Computed values

[r2SCAN with spin–orbit coupling] Pt2Si in P-62m, holes (remark: The undoped crystal's own electrons and holes change the coefficient by 10 μV/K or more up to 10²¹ per cm³ at 300 K, up to 10²¹ at 600 K and up to 10²¹ at 900 K, and the second set's often at heavier doping and lower temperature too. Those values hang on the overlap, and on giving electrons and holes the same relaxation time. HSE06 gives these bands no gap): Seebeck coefficient at room temperature and a carrier concentration of 1e+18 cm⁻³ = 7 μV/K, Seebeck coefficient at room temperature and a carrier concentration of 1e+19 cm⁻³ = 7 μV/K, Seebeck coefficient at room temperature and a carrier concentration of 1e+20 cm⁻³ = 7 μV/K, Seebeck coefficient at room temperature and a carrier concentration of 1e+21 cm⁻³ = 7 μV/K
[HSE06 with spin–orbit coupling] IrBi2 in P2_1/c, n-type conduction: Seebeck coefficient at room temperature and a carrier concentration of 1e+18 cm⁻³ = -68 μV/K, Seebeck coefficient at room temperature and a carrier concentration of 1e+19 cm⁻³ = -128 μV/K, Seebeck coefficient at room temperature and a carrier concentration of 1e+20 cm⁻³ = -78 μV/K, Seebeck coefficient at room temperature and a carrier concentration of 1e+21 cm⁻³ = -46 μV/K
[HSE06 with spin–orbit coupling] SrMg2BiSb in P3m1, hole carriers: Seebeck coefficient at room temperature and a carrier concentration of 1e+18 cm⁻³ = 337 μV/K, Seebeck coefficient at room temperature and a carrier concentration of 1e+19 cm⁻³ = 174 μV/K, Seebeck coefficient at room temperature and a carrier concentration of 1e+20 cm⁻³ = 72 μV/K
[r2SCAN with spin–orbit coupling] SrB2C2 in I4/mcm, hole carriers (remark: The undoped crystal's own electrons and holes change the coefficient by 10 μV/K or more up to 10¹⁸ per cm³ at 600 K and up to 10¹⁹ at 900 K, and the second set's often at heavier doping and lower temperature too. Those values hang on the gap, and on giving electrons and holes the same relaxation time. r2SCAN usually makes a gap too narrow. HSE06 gives these bands a gap of 0.85 eV): Seebeck coefficient at room temperature and a carrier concentration of 1e+18 cm⁻³ = 562 μV/K, Seebeck coefficient at room temperature and a carrier concentration of 1e+19 cm⁻³ = 365 μV/K, Seebeck coefficient at room temperature and a carrier concentration of 1e+20 cm⁻³ = 182 μV/K, Seebeck coefficient at room temperature and a carrier concentration of 1e+21 cm⁻³ = 79 μV/K